Calculated properties

Compound; Case; Theory; Remark; log10 of the net rate per site in s⁻¹ at 150 °C, ignoring competing reactions; log10 of the net rate per site in s⁻¹ at 250 °C, ignoring competing reactions; log10 of the net rate per site in s⁻¹ at 350 °C, ignoring competing reactions
bare ruthenium(0001); "reaction [C5H6O2]H* + Hf(OtBu)4 → [C5H6O2]Hf(OtBu)3* + tBuOH (Hf(OtBu)4 = tetrakis(tert-butoxo)hafnium) at a full inhibitor layer of acetylacetone (enol) (bound by Hacac → C5H7O2* + ½ H2; 2.5 per nm²), 1.57 nm² cell, gas at 10 Pa"; transition-state theory on optB88-vdW//r²SCAN+rVV10; "not checked against measurements; with estimated vibrations"; -4.3; -4.2; -4.2
methylated a-SiO2 slab modeling SiOCH, bearing 2.8 Si-CH3 groups and 1.4 OH groups per nm²; "reaction O-H* + Ru(cymene)(chd) → O-Ru(chd)(cymene·H)* (Ru(cymene)(chd) = (1,3-cyclohexadiene)(p-cymene)ruthenium) at a full inhibitor layer of bis(dimethylamino)dimethylsilane (bound by SiMe2(NMe2)2 + H* → SiC4H12N* + C2H7N; 0.7 per nm²), 1.45 nm² cell, gas at 10 Pa"; transition-state theory on rev-vdW-DF2//r²SCAN+rVV10; "not checked against measurements; an unconfirmed saddle; one patch of a glass that a learned potential made; the product can fall back, so it assumes a further step that takes 1 s; the slab may have a lower form; with estimated vibrations"; -22.2; -21.1; -20.3
amorphous HfO2 with 6.7 OH per nm²; "reaction O-H* + Hf(NMe2)4 → O-Hf(NMe2)3* + HNMe2 (Hf(NMe2)4 = tetrakis(dimethylamido)hafnium) at a full inhibitor layer of chlorotrimethylsilane (bound by SiMe3Cl + H* → SiC3H9* + HCl; 2.5 per nm²), 1.19 nm² cell, gas at 10 Pa"; transition-state theory on ωB97M-V//r²SCAN+rVV10; "not checked against measurements; a surface atom is drawn up, over an unknown barrier; from a constrained structure, not a true saddle; one patch of a glass that a learned potential made; the true top may be higher; with estimated vibrations"; -13.9; -12.3; -11.2
bare copper(111); "reaction RuCp2 → C10H9Ru* + H* (by C-H scission; RuCp2 = bis(cyclopentadienyl)ruthenium) at a full inhibitor layer of ethanol (bound by EtOH → C2H5O* + ½ H2; 4.7 per nm²), less one molecule per cell,, 1.48 nm² cell, gas at 10 Pa"; transition-state theory on r²SCAN+rVV10; "not checked against measurements; an unconfirmed saddle; assumes that the H is carried off; the inhibitors move aside, over an unknown barrier; with estimated vibrations"; -9.9; -8.0; -6.6